| Crystal | Symmetry | System | Theory | Lowest Γ-point phonon frequency excluding acoustic modes (imaginary reported as negative) [1/cm] |
|---|---|---|---|---|
| Ta5V | Cmmm | +2.25% biaxial strain in the (010) plane, other dimensions held | DFT (PBEsol) | 76.17 |